DFT results

r²SCAN gives a neutral titanium vacancy ($\mathrm{V_{Ti}}$) in Ti$_6$PdAu [Pm$\bar{3}$, no. 200] (32 atoms per supercell, pure elements as reference) a defect formation energy of 2.4 eV. OFR2 gives a neutral H interstitial in MnS2 [Pm] (24-atom cell, Mn-rich) (remark: doubtful: it includes the strain energy of another functional's geometry) a defect formation energy of 0.3 eV.